{"formula": "SrCa2Bi2", "sg": "P-3m1", "xc": "r2SCAN", "density [g/cm^3]": 5.09, "E_hull (compound itself excluded from the hull) [meV atom⁻¹]": -22, "atomisation energy per atom [eV atom⁻¹]": 3.20}